## film of Cu2CdSiTe4(001) on SnSe(010) (Cmcm)
r2SCAN+rVV10 results
work of separation: 0.500 J/m²
shortest distance across: 2.61 Å
interface dipole: 0.245 eV

## film of Bi(01-15) on BaS(100)
r2SCAN+rVV10 results
shortest distance across: 3.16 Å
interface dipole: 0.732 eV

## Cu on Si(001)
r2SCAN results
interface energy: 0.947 J/m²

## CdZnTe2(100) [zincblende (110)]/TaON(11-1)
r2SCAN+rVV10 with HSE06 band edges results
valence offset (film less substrate): 1.96 eV
conduction offset (film less substrate): 0.411 eV

## R-3m Bi(0001) on P4/nmm BiOF(001)
r2SCAN+rVV10 results
remark: this method failed a lab check: work of separation
work of separation: 0.334 J/m²

## P-3m1 ZrSe2(0001) on P-3m1 CaMg2Bi2(0001)
r2SCAN+rVV10 with HSE06 band edges results
valence offset (film less substrate): -0.804 eV
conduction offset (film less substrate): -0.529 eV

## Al0.6875Ga0.3125As0.375P0.625–AlGaAs (56.25% Al) heterointerface, strained to GaAs (001)
HSE06 with spin–orbit coupling results
electron barrier from the first layer into the second: 0.365 eV
hole barrier from the first layer into the second: -0.270 eV
calculated first layer's gap: 1.86 eV
calculated second layer's gap: 1.96 eV

## C2/m TaSb2(001) on I222 Ag2BaSnS4(010)
r2SCAN+rVV10 with HSE06 band edges results
remark: this method failed a lab check: a barrier's change between two metals on one substrate
electron barrier: 0.909 eV
hole barrier: 0.412 eV

## Pm-3m TmIn3(100) on Fd-3m Bi2Ru2O7(100)
r2SCAN+rVV10 results
work of separation: 3.47 J/m²
shortest distance across: 2.03 Å
contact potential: -0.665 eV

## film of Cu(110) on BaTe(100), coincidence cell 2
r2SCAN+rVV10 results
remark: this method failed a lab check: work of separation
work of separation: 1.05 J/m²

## NiRh on an a-Al2O3 substrate
r2SCAN with HSE06 band edges results
remark: a learned potential made the glass; doubtful
hole barrier: 3.84 eV

## 6H SiC(0001)B/Be2C(111)
r2SCAN+rVV10 with HSE06 band edges results
valence offset (film less substrate): -2.45 eV
conduction offset (film less substrate): -1.45 eV

## Pd(110) on MgV2O6(001)
r2SCAN+rVV10 with HSE06 band edges results
remark: this method failed a lab check: a barrier's change between two metals on one substrate
electron barrier: 1.02 eV
hole barrier: 2.96 eV

## Im-3m Mo(110) on P-4m2 Si3Ge(112) [diamond structure (110)]
r2SCAN+rVV10 results
shortest distance across: 2.42 Å
interface dipole: -0.0812 eV

## film of TaO2(100) on Mg4Nb2O9(0001)
r2SCAN+rVV10 results
shortest distance across: 1.99 Å
interface dipole: 0.0741 eV

## film of Fe3Al2Si4(010) on RbCl(100)
r2SCAN+rVV10 results
remark: this method failed a lab check: work of separation
work of separation: 0.428 J/m²